## tetragonal PdNiGaAl (P4mm)
MS0 results
computed band-gap energy: 0.0 eV

## orthorhombic NbTa3Si2 (Fmm2)
DFT (LDA) results
DOS within ~0.2 eV of EF: 0.603 states/eV per atom

## orthorhombic TaNb5As2P4 (Imm2), (001)-plane biaxial strain: -1%
PET-OMAD-S (machine-learned potential) results
lowest q = 0 optical phonon frequency ν_opt (minus sign if imaginary): 55.43 cm-1

## tetragonal RuAl2 (I4/mmm)
AM05+SOC results
lowest q = 0 optical phonon frequency ν_opt (minus sign if imaginary): 256.0 cm-1

## tetragonal LaPbO (P4/nmm)
MACE-MPA-0 (machine-learned potential) results
highest Gamma-point phonon wavenumber of the calculated cell: 451.3 cm-1

## orthorhombic V2Zn5Fe (C222)
DFT-r2SCAN results
remark: doubtful: two programs disagree under PBEsol
magnetic moment: 0.6 μ_B/atom

## rhombohedral Zn3Al2S5Se (R3)
r2SCAN+D3(BJ) results
direction-averaged optical dielectric constant: 5.069
isotropically averaged refractive index n(λ → ∞): 2.252
Δn (ne − no): 0.011

## tetragonal Li2BaAsP (I4mm)
DFT-r2SCAN results
lattice constant a: 4.496 angstrom
mass density: 4.074 g/cm^3
nearest-neighbor distance averaged over all atoms: 2.694 angstrom